When In2Bi (P63/mmc) (r2SCAN structure) is calculated with r2SCAN+SOC + Boltzmann transport with a constant relaxation time (remark: the same calculation in r2SCAN missed its lab check on Hall coefficients for a constant mean free path; without dispersion, so weakly bound layers or chains may lie too far apart; a component's sign depends on the scattering that is assumed), the ordinary low-field Hall coefficient R$_{H}$ for B ∥ a at 295 K (negative for electrons) is -3.06 ×10⁻¹⁰ m³/C, the low-field ordinary Hall coeff. (295 K, B ∥ c, n-type negative) is 1.14 ×10⁻¹⁰ m³/C and the ordinary ⟨R$_{H}$⟩ (295 K, B → 0, orientation average) is -1.66 ×10⁻¹⁰ m³/C.

When B2 AgSc (Pm$\bar{3}$m) (r2SCAN-optimized geometry) is calculated with LAK + Boltzmann transport with a constant mean free path (remark: the same calculation in r2SCAN missed its lab check), the ordinary R$_{H}$ at 295 K (low-field limit, negative if electron-like) is 0.550 ×10⁻¹⁰ m³/C.

When tetragonal NiLaBN (P4/nmm) (r2SCAN-optimized geometry) is calculated with PBEsol + Boltzmann transport with a constant relaxation time (remark: the same calculation in r2SCAN missed its lab check on Hall coefficients for a constant mean free path), the ordinary low-field Hall coefficient R$_{H}$ for B ∥ a at 295 K (negative for electrons) is -2.12 ×10⁻¹⁰ m³/C, the low-field ordinary Hall coeff. (295 K, B ∥ c, n-type negative) is -0.686 ×10⁻¹⁰ m³/C and the ordinary ⟨R$_{H}$⟩ (295 K, B → 0, orientation average) is -1.64 ×10⁻¹⁰ m³/C.

When 1T-Ta2CS2 (P-3m1) (r2SCAN structure) is calculated with PBEsol + Boltzmann transport with a constant mean free path (remark: the same calculation in r2SCAN missed its lab check; without dispersion, so weakly bound layers or chains may lie too far apart; the mean Hall coefficient's sign depends on the scattering that is assumed; so anisotropic that a polycrystal's value can lie far from the mean; numerically unsure, as it hardly conducts in one direction), the ordinary low-field Hall coefficient R$_{H}$ for B ∥ a at 295 K (negative for electrons) is -2.71 ×10⁻¹⁰ m³/C, the low-field ordinary Hall coeff. (295 K, B ∥ c, n-type negative) is -6.74 ×10⁻¹⁰ m³/C and the ordinary ⟨R$_{H}$⟩ (295 K, B → 0, orientation average) is -4.05 ×10⁻¹⁰ m³/C.

When Zr3Cu2Zn (Fd-3m) (r2SCAN structure) is calculated with HSE06 + Boltzmann transport with a constant relaxation time (remark: the same calculation in r2SCAN missed its lab check on Hall coefficients for a constant mean free path), the ordinary R$_{H}$ at 295 K (low-field limit, negative if electron-like) is -1.94 ×10⁻¹⁰ m³/C.

When orthorhombic IrY$_{3}$ (Pnma) (crystal structure from r2SCAN, cell edges c, a, b in order of increasing length) is calculated with r2SCAN+SOC + Boltzmann transport with a constant mean free path (remark: the same calculation in r2SCAN missed its lab check; a component's sign depends on the scattering that is assumed), the ordinary low-field Hall coefficient R$_{H}$ for B ∥ a at 295 K (negative for electrons) is 0.665 ×10⁻¹⁰ m³/C, the initial slope dρ_H/dB of the ordinary Hall resistivity for B ∥ b at 295 K (negative if electron-like) is 8.57 ×10⁻¹⁰ m³/C, the low-field ordinary Hall coeff. (295 K, B ∥ c, n-type negative) is -5.10 ×10⁻¹⁰ m³/C and the ordinary ⟨R$_{H}$⟩ (295 K, B → 0, orientation average) is 1.38 ×10⁻¹⁰ m³/C.

We ran LAK + Boltzmann transport with a constant relaxation time on pašavaite (Pb$_{2}$Pd$_{3}$Te$_{2}$) (at the r2SCAN equilibrium geometry, lattice constants ordered a < c < b) (remark: the same calculation in r2SCAN missed its lab check on Hall coefficients for a constant mean free path) and found that its ordinary low-field Hall coefficient R$_{H}$ for B ∥ a at 295 K (negative for electrons) is 0.352 ×10⁻¹⁰ m³/C, its initial slope dρ_H/dB of the ordinary Hall resistivity for B ∥ b at 295 K (negative if electron-like) is -3.71 ×10⁻¹⁰ m³/C, its low-field ordinary Hall coeff. (295 K, B ∥ c, n-type negative) is -8.31 ×10⁻¹⁰ m³/C and its ordinary ⟨R$_{H}$⟩ (295 K, B → 0, orientation average) is -3.89 ×10⁻¹⁰ m³/C.

When RbC8 (Fddd) (r2SCAN structure, axes a < b < c) is calculated with r2SCAN+SOC + Boltzmann transport with a constant relaxation time (remark: the same calculation in r2SCAN missed its lab check on Hall coefficients for a constant mean free path; so anisotropic that a polycrystal's value can lie far from the mean), the ordinary low-field Hall coefficient R$_{H}$ for B ∥ a at 295 K (negative for electrons) is -7.13 ×10⁻¹⁰ m³/C, the initial slope dρ_H/dB of the ordinary Hall resistivity for B ∥ b at 295 K (negative if electron-like) is 3.57 ×10⁻¹⁰ m³/C, the low-field ordinary Hall coeff. (295 K, B ∥ c, n-type negative) is 2.70 ×10⁻¹⁰ m³/C and the ordinary ⟨R$_{H}$⟩ (295 K, B → 0, orientation average) is -0.288 ×10⁻¹⁰ m³/C.

We ran PBEsol + Boltzmann transport with a constant mean free path on tetragonal CoTa$_{2}$ (I4/mcm) (r2SCAN-optimized geometry) (remark: the same calculation in r2SCAN missed its lab check) and found that its ordinary low-field Hall coefficient R$_{H}$ for B ∥ a at 295 K (negative for electrons) is 1.63 ×10⁻¹⁰ m³/C, its low-field ordinary Hall coeff. (295 K, B ∥ c, n-type negative) is -1.52 ×10⁻¹⁰ m³/C and its ordinary ⟨R$_{H}$⟩ (295 K, B → 0, orientation average) is 0.579 ×10⁻¹⁰ m³/C.

We ran r2SCAN+SOC + Boltzmann transport with a constant mean free path on γ-MoC (P$\bar{6}$m2) (r2SCAN-optimized geometry) (remark: the same calculation in r2SCAN missed its lab check) and found that its ordinary low-field Hall coefficient R$_{H}$ for B ∥ a at 295 K (negative for electrons) is 4.21 ×10⁻¹⁰ m³/C, its low-field ordinary Hall coeff. (295 K, B ∥ c, n-type negative) is 5.53 ×10⁻¹⁰ m³/C and its ordinary ⟨R$_{H}$⟩ (295 K, B → 0, orientation average) is 4.65 ×10⁻¹⁰ m³/C.

We ran HSE06 + Boltzmann transport with a constant mean free path on Nb5Ga3 (I4/mcm) (r2SCAN structure) (remark: the same calculation in r2SCAN missed its lab check; a component's sign depends on the scattering that is assumed; may not be converged; so anisotropic that a polycrystal's value can lie far from the mean) and found that its ordinary low-field Hall coefficient R$_{H}$ for B ∥ a at 295 K (negative for electrons) is 2.50 ×10⁻¹⁰ m³/C, its low-field ordinary Hall coeff. (295 K, B ∥ c, n-type negative) is 0.474 ×10⁻¹⁰ m³/C and its ordinary ⟨R$_{H}$⟩ (295 K, B → 0, orientation average) is 1.82 ×10⁻¹⁰ m³/C.

When orthorhombic Tl$_{2}$PdSr (Cmcm) (at the r2SCAN equilibrium geometry, lattice constants ordered a < c < b) is calculated with r2SCAN+SOC + Boltzmann transport with a constant mean free path (remark: the same calculation in r2SCAN missed its lab check; a component's sign depends on the scattering that is assumed), the ordinary low-field Hall coefficient R$_{H}$ for B ∥ a at 295 K (negative for electrons) is -5.52 ×10⁻¹⁰ m³/C, the initial slope dρ_H/dB of the ordinary Hall resistivity for B ∥ b at 295 K (negative if electron-like) is 1.45 ×10⁻¹⁰ m³/C, the low-field ordinary Hall coeff. (295 K, B ∥ c, n-type negative) is -1.92 ×10⁻¹⁰ m³/C and the ordinary ⟨R$_{H}$⟩ (295 K, B → 0, orientation average) is -2.00 ×10⁻¹⁰ m³/C.